Computed values

H/Si(111) at a coverage of one H on every top-layer Si atom, etch step (*Si)Ge(OH)3 + HF(g) → *SiH + GeF(OH)3(g) (HF breaking the last Ge-Si back bond), 1.15 nm² supercell; r2SCAN+rVV10; Ge-F distance at the transition state (a bond that the reaction forms) 2.10 Å; Si-H distance at the transition state (a bond that the reaction forms) 1.73 Å; scissile F–H bond length in the transition structure 1.35 Å; scissile Ge–Si bond length in the transition structure 2.74 Å; lower bound on the magnitude of the TS imaginary frequency 924 1/cm